1. diamond cubic Si (space group Fd-3m), Sn on Si's site next to interstitial C, charge -1, spin 1/2, about Cs symmetry, nucleus: Si with 1 C at 1.79 Å, 2 Si at 2.31 Å and 1 Sn at 2.62 Å, 2.67 Å from the atom with the most spin: r2SCAN on HSE06 geometries (remark: probably depends on the cell's size; the isotropic part lacks core polarization) A_iso(²⁹Si) -47.0 MHz, anisotropic ²⁹Si hyperfine constant b (A∥ = a + 2b) -1.57 MHz
2. 4H-SiC, Cu on the Si site (Cu_Si), 4H polytype, charge -1, spin 1, on the hexagonal site of Si, about C3v symmetry, nucleus: Si with 4 C at 1.82 to 1.90 Å, 3.04 Å from the atom with the most spin, mean of 3 alike: HSE (remark: not fully relaxed; the isotropic part lacks core polarization) A_iso(²⁹Si) -4.46 MHz, anisotropic ²⁹Si hyperfine constant b (A∥ = a + 2b) -0.80 MHz